Calculated properties

We ran revTPSS on Ba6In4O10TeSe in I4/mmm, no. 139 (remark: doubtful: it includes the strain energy of another functional's geometry) and found that its energy of mixing from Ba3In2O5Se and Ba3In2O5Te in the P4/mmm structure is 3.015 meV/atom.
When a (001)-oriented Au4Ag3 surface in Immm, no. 71 (10.0 Å thick) is calculated with r²SCAN, the work function is 4.94 eV.
When neutral Al_Fe (site 1 of 3) in Fe2Pt3Al in Cmmm, no. 65 (36-site supercell) is calculated with GGA-PBEsol, the mean outward shift of the defect site's first shell of neighbours is 0.019 Å and the largest shift of a host atom is 0.117 Å.
We ran HSE on a (100)-oriented PbB2Se4 surface in I422, no. 97 (3.7 Å thick) and found that its theoretical band gap is 1.42 eV.